{"compound": "hydroxylated monoclinic HfO2(-111) slab carrying 2.3 terminal OH groups, 2.3 bridging OH groups and 2.3 H2O molecules per square nanometer of surface", "system": "surface Hf atom (bonded to 6 O, and to N of the adsorbate; 1.9 Å below the adsorbate-free surface's top heavy atom) beside the adsorbed product of the step O-H* + SiH(NMe2)3 → O-SiH(NMe2)2* + HNMe2, surface coverage 0.76 nm⁻²", "method": "r2SCAN ΔSCF on r2SCAN+rVV10 geometries", "remark": "its lab check passed, but had no case like this; its calibration, in a metal, may not carry over; the product may have lower forms; less sure for a transition metal in a compound", "Hf 4f7/2 core ionization energy (relative to the vacuum level of the surface with no adsorbate, calibrated using one experimental peak) [eV]": 21.03}